First-principles data

- Cs2OsI2Cl4 (space group I4/mmm): r²SCAN+rVV10 modulus of the osmium nuclear quadrupole coupling e²Qq/h 701 MHz, highest Os NQR frequency 352 MHz, EFG asymmetry parameter η at the I site 0.25
- Sr4AgAu (space group P4/mmm): DFT-r2SCAN modulus of the gold nuclear quadrupole coupling e²Qq/h 54.5 MHz, highest Au NQR frequency 27.3 MHz